Calculated properties

According to DFT-LDA, a bilayer of α-In2Se3-type Ga2Se3 (fourfold side down) midway between AbBcA BcCaB and AbBcA CaAbC stacking (sites lettered from the bottom, anions in capitals) (remark: not checked against measurements; rough, as the gap is nearly or fully closed) has an energy relative to AbBcA BcCaB stacking of 21.74 meV per unit cell, a distance from the top atomic plane of the lower layer to the bottom atomic plane of the upper layer of 3.179 angstrom and a ΔV (top vacuum − bottom vacuum) of -2143.2 mV.